Task: estimate the PET-OMat-S (machine-learned potential) result for a two-dimensional structure of Cd4IBr5Cl2 (remark: doubtful: the cell and its end members may not have kept one structure).
Answer: mixing enthalpy ΔH_mix with respect to Cd2I3Cl and Cd2Br3Cl in the same 2D structure 1.008 meV per atom

Task: estimate the PET-OMat-S (machine-learned potential) result for a two-dimensional structure of Cd2I2BrCl (remark: doubtful: the cell and its end members may not have kept one structure).
Answer: mixing enthalpy ΔH_mix with respect to Cd2I3Cl and Cd2Br3Cl in the same 2D structure 0.736 meV per atom